DFT-r2SCAN run on WHfB4 (space group Immm) finished: formation energy per atom = -0.59 eV per atom
DFT-r2SCAN run on AlPtLa (space group P213) finished: formation energy per atom = -1.10 eV per atom
DFT-r2SCAN run on MgCs2BrCl3 (space group Pnma) finished: formation energy per atom = -2.18 eV per atom
r2SCAN+U run on Cr2Cd3O6 (space group C2/m) finished: formation energy per atom = -1.75 eV per atom
r2SCAN+U run on OsFeSr2O6 (space group Fm-3m) finished: formation energy per atom = -2.30 eV per atom
DFT-r2SCAN run on CoTi4S8 (space group C2/m) finished: formation energy per atom = -1.43 eV per atom
r2SCAN+rVV10 run on In3SbSeS2 (space group P3m1) finished: formation energy per atom = -0.56 eV per atom
r2SCAN+rVV10 run on HgLiCsS2 (space group Cmme) finished: formation energy per atom = -1.07 eV per atom
r2SCAN+rVV10 run on BeHgSiS4 (space group I-4) finished: formation energy per atom = -0.72 eV per atom
DFT-r2SCAN run on Zn2Lu (space group Imma) finished: formation energy per atom = -0.42 eV per atom
DFT-r2SCAN run on CsAgCl2 (space group I-42d) finished: formation energy per atom = -1.44 eV per atom
DFT-PBE run on Ba4LiSb3O12 (space group Im-3m) finished: formation energy per atom = -2.12 eV per atom